First-principles data

| compound | symmetry | case | theory | result |
|---|---|---|---|---|
| orthorhombic CdHg$_2$Se$_5$Zn$_2$ | #22 | selenium-site arsenic (next to 2 Hg and 2 Zn), 1 in 15 | GGA-PBEsol | substitution energy 1.5 eV |
| CdZn4S2Te3 | Cm | - | GGA-PBEsol | formation energy -0.5 eV per atom |